Computed values

Q: What does harmonic transition-state theory on optB88-vdW//rev-vdW-DF2 give for the reaction NH3* → NH2* + H* on Ru(0001) precovered with 1.9 (Cp) per nm² (1.59 nm² cell) (remark: the same calculation in rev-vdW-DF2 missed its lab check on clean surfaces' barriers; any barrier to entering the layer is left out)?
A: The log10 of the probability of reaction per impinging gas molecule at 300 °C, provided the layer does not block it is -4.1.

Q: What does harmonic transition-state theory on optB88-vdW//rev-vdW-DF2 give for the elementary step MoCl4* → MoCl3* + Cl* on B-covered Mo(110) with 23.2 preadsorbed B atoms per nm² (lateral cell area: 1.12 nm²) (remark: the same calculation in rev-vdW-DF2 missed its lab check on clean surfaces' barriers; the barrier may be too low, as DFT didn't follow the whole path; may be too fast, as any rise to the separated fragments isn't counted)?
A: The reactive sticking coefficient at 300 °C (log10) is 0.0.